Simulation summary

## O10PtTi4 (#88)
r2SCAN+U results
bulk modulus: 188 GPa

## Ba2Cs2O4Sr (#156)
r2SCAN+rVV10 results
bulk modulus: 35 GPa

## Ge7Ir8SiSr3 (#38)
DFT (r2SCAN) results
bulk modulus: 108 GPa

## HfIrZn (#63)
DFT (r2SCAN) results
bulk modulus: 181 GPa

## AlLiMg4O8Zn2 (#139)
r2SCAN+rVV10 results
bulk modulus: 175 GPa

## BaP2Re2 (#139)
DFT (r2SCAN) results
bulk modulus: 103 GPa

## La3NaTe4 (#194)
r2SCAN+rVV10 results
bulk modulus: 41 GPa

## Ba4Cu3Pt (#38)
DFT (r2SCAN) results
bulk modulus: 20 GPa

## Ga6MnTa (#123)
DFT (r2SCAN) results
bulk modulus: 105 GPa

## ScMgIr2 (Fm-3m)
DFT (r2SCAN) results
bulk modulus: 169 GPa

## CaIn4Ir (#51)
DFT (r2SCAN) results
bulk modulus: 73 GPa

## GaK3N4W (#52)
DFT (r2SCAN) results
bulk modulus: 43 GPa

## AuO6SbW (#5)
r2SCAN+U results
bulk modulus: 56 GPa

## NpPt3 (#194)
DFT (PBEsol) results
bulk modulus: 214 GPa

## Cl2Se8Zn9 (#137)
r2SCAN+rVV10 results
bulk modulus: 49 GPa

## PdSiTe2 (I-42d)
DFT (r2SCAN) results
bulk modulus: 61 GPa